r2SCAN predicts that Rh5Fe4Mg in P4/mmm has a mean atoms-in-molecules (AIM) charge on Mg of 1.58 e, a mean atoms-in-molecules (AIM) charge on Fe of 0.69 e and a mean atoms-in-molecules (AIM) charge on Rh of -0.87 e.
r2SCAN predicts that SmMnSi in P4/nmm has a mean atoms-in-molecules (AIM) charge on Sm of 1.26 e, a mean atoms-in-molecules (AIM) charge on Mn of 0.36 e and a mean atoms-in-molecules (AIM) charge on Si of -1.62 e.